Simulation summary

| formula | space group | functional | result |
|---|---|---|---|
| YCo₂GaC | Cmcm, no. 63 | DFT-r2SCAN | E_f -0.35 eV per atom |
| PbSeO4 | I41/a | r²SCAN shifted to the HSE06 gap | E_onset (direct absorption, α = 1/μm) 4.67 eV; calculated offset of the absorption onset above the band gap 0.21 eV; E_onset (direct absorption, α = 10/μm) 4.87 eV; optical absorption coefficient for vertical transitions at a wavelength of 589 nm 0.00 per μm; theoretical maximum power conversion efficiency of a 0.5 μm thick solar cell from direct absorption 0.0 % |
| Zr4Bi3 | I-43d | DFT-r2SCAN | shear elastic modulus 52.3 GPa; Young's modulus of elasticity 133 GPa; Poisson's ratio 0.27; mass density 9.59 g/cm3; bulk modulus 97.8 GPa; A^U 0.40 |
| TaV₂W₂Si₁₀ | I4/mmm, no. 139 | DFT-r2SCAN | 5d orbital population per Ta atom (occupied states) 4.4; normalized first moment of the occupied Ta 5d projected density of states about E_F -2.62 eV; 3d orbital population per V atom (occupied states) 4.2; normalized first moment of the occupied V 3d projected density of states about E_F -1.74 eV; 5d orbital population per W atom (occupied states) 5.4; normalized first moment of the occupied W 5d projected density of states about E_F -3.09 eV |